Simulation summary

At the TASK level, Ga on As's site near the interface of Al2O3 on cation-terminated In0.5Ga0.5As(001) (8.0 Å into the In0.5Ga0.5As from interface 1, the upper cation-terminated (001) face of In0.5Ga0.5As against Al2O3, at a site bonded to 2 Ga + 2 In) (remark: one site in one model; shallow levels aren't counted) shows an energetically favoured charge state with E_F at the top of the In0.5Ga0.5As valence band of 0.00 e and a charge state with the lowest formation energy for E_F at the CBM of In0.5Ga0.5As of -2 e.
At the TASK level, a P vacancy near the interface of pseudomorphic In0.5Ga0.5As on InP(001) (5.2 Å into the InP from interface 1, at a site bonded to 4 In) (remark: one site in one model; shallow levels aren't counted) shows an energetically favoured charge state with E_F at the top of the In0.5Ga0.5As valence band of 1 e and a charge state with the lowest formation energy for E_F at the CBM of In0.5Ga0.5As of -1 e.